a film of Re3Zr on amorphous HfO2 was studied in r2SCAN (remark: a learned potential made the glass; this method failed a lab check: effective work function on HfO₂), where its gate electrode EWF equals 3.723 eV.
Within r2SCAN+rVV10, Ir2P(100) on top of TaC(100) is found to have a separation work of 4.16 J/m^2, a shortest film–substrate distance of 2.18 Å and a Φ(Ir2P) − Φ(TaC) of 1.56 eV.
Within r2SCAN+rVV10 with HSE06 band edges, a film of NbTe4(110) on SrGa4O7(001) (remark: this method failed a lab check: a barrier's change between two metals on one substrate) is found to have an electron injection barrier of 1.32 eV and a hole injection barrier of 3.06 eV.
the interface between ZrGe2 and CdZnTe2(110) was studied in r2SCAN, where its interface energy per unit area equals 0.52 J/m^2.